Formula & Space group & Case & Method & Remark & Result \\
\hline
wurtzite AlN & P63mc & C on Al's site, net spin 1 μB at charge -2 and 0 μB at charge -3, in a metastable form at charge -2 & DD-r2SCAN & one charge is never the lowest (negative U) & transition level ε(−2/−3) measured from the VBM 5.21 eV; transition level ε(−2/−3) measured down from the CBM 1.43 eV \\
ferroelectric LiNbO3 & R3c & vanadium (V, which isn't a vacancy) on Nb's site & G0W0@r2SCAN + r2SCAN relaxation energies & less sure for a partly filled d or f shell; a charge may not be stable; the host's gap is unsure; not converged with the cell's size; not checked against measurements & transition level ε(0/−1) measured from the VBM 3.56 eV \\
alpha-aluminum oxide & R$\bar{3}$c & nitrogen-vacancy pair (NO–VO), overall spin moment 1 μB when the defect charge is +2, 0 μB when it is +1, metastable arrangement when it is +2 & HISS & this method missed its lab check & transition level ε(+2/+1) measured from the VBM 2.35 eV; transition level ε(+2/+1) measured down from the CBM 7.09 eV \\
MgZnSe2 & P-4m2 & Re on Zn's site, an ordered alloy & r2SCAN+rVV10 with HSE06 band edges + a polaron self-interaction correction & spin-orbit coupling matters here, and is left out; less sure for a partly filled d or f shell; the host's gap may be too narrow & transition level ε(+1/0) measured from the VBM 1.96 eV; transition level ε(+1/0) measured down from the CBM 0.98 eV \\
silicon & - & platinum-fluorine pair (Pt$_{Si}$–F$_{i}$), overall spin moment 1 μB when the defect charge is 0, 0 μB when it is -1, metastable arrangement when it is -1 & hybrid DFT (HSE06) & - & transition level ε(0/−1) measured from the VBM 0.98 eV; transition level ε(0/−1) measured down from the CBM 0.16 eV \\
zinc(II) oxide & - & substitutional carbon on the oxygen site (CO), spin magnetic moments of 0 and 1 μB in charge states +4 and +3, respectively & DFT (r2SCAN) & the same atoms are lower as another defect; one charge is never the lowest (negative U); an unsure charge correction; this method missed its lab check & transition level ε(+4/+3) measured from the VBM 0.33 eV; transition level ε(+4/+3) measured down from the CBM 0.93 eV \\
adjacent substitutional niobium (on the tungsten site) and carbon (on the sulfur site) in free-standing monolayer 2H-WS$_{2}$ & - & - & rev-vdW-DF2 & such values missed their lab check & transition level ε(+1/0) measured from the VBM -0.23 eV; transition level ε(+1/0) measured down from the CBM 2.10 eV; CTL (+1/0) w.r.t. vacuum -6.16 eV; transition level ε(0/−1) measured from the VBM 0.61 eV; transition level ε(0/−1) measured down from the CBM 1.25 eV; CTL (0/-1) w.r.t. vacuum -5.32 eV \\
gallium(III) arsenide & - & substitutional rhodium on the gallium site (RhGa), spin magnetic moments of 0 and 1 μB in charge states +2 and +1, respectively & DD-r2SCAN & - & transition level ε(+2/+1) measured from the VBM 0.03 eV; transition level ε(+2/+1) measured down from the CBM 1.32 eV \\
ordered AlSb$_{0.75}$As$_{0.25}$ & P$\bar{4}$3m & interstitial ruthenium (Ru$_{i}$), chemically ordered alloy & DD-RSH-CAM & a lower state may be missing; spin-orbit coupling matters here, and is left out; less sure for a partly filled d or f shell; this method missed its lab check & transition level ε(+1/0) measured from the VBM 0.51 eV; transition level ε(+1/0) measured down from the CBM 0.96 eV \\
sinoite (disilicon dinitride oxide) & - & carbon-phosphorus pair (CN–PSi), most favourable atomic arrangement for each defect charge & hybrid DFT (HSE06) & the pair may not be bound; not checked against measurements & transition level ε(0/−2) measured from the VBM 5.63 eV; pressure coefficient of the (0/-2) transition level relative to the valence band maximum 47 meV/GPa; d[E$_{C}$ − ε(0/-2)]/dP 11 meV/GPa \\
β-silicon nitride & - & boron-hafnium pair (BSi–HfSi), most favourable atomic arrangement for each defect charge & hybrid DFT (HSE06) & not checked against measurements & transition level ε(0/−1) measured from the VBM 0.90 eV; pressure coefficient of the (0/-1) transition level relative to the valence band maximum 3 meV/GPa; d[E$_{C}$ − ε(0/-1)]/dP 11 meV/GPa \\
4H-silicon carbide & P6$_{3}$mc & sulfur-carbon pair (S$_{C}$–C$_{i}$), h configuration on the C sublattice, M(q = +2) = 0 μ_B, M(q = +1) = 1 μ_B & DFT (r2SCAN) & it has rearranged away from the named sites; the pair isn't bound at some charges; this method missed its lab check & transition level ε(+2/+1) measured from the VBM 0.91 eV; transition level ε(+2/+1) measured down from the CBM 1.69 eV \\